| Crystal | Symmetry | System | Theory | Result |
|---|---|---|---|---|
| W5Ta4Al | P4/mmm | - | PBEsol | volume 16.3 Å³ per atom |
| Ni3Co5Pt2 | P3m1 | - | BEEF-vdW | magnetic moment 1.15 μB per atom |
| copper iron disulfide | I-4 | uniaxially strained by +3% along [001] | HSE06 | magnetic moment 0.00 μB per atom |
| Hg3MgSTe3 | Amm2 | - | HSEsol | calculated band gap 0.17 eV |